First-principles data

When CsPu2O6 in P-1 is calculated with r2SCAN+U, the magnetic moment is 0.6 Bohr magnetons per atom.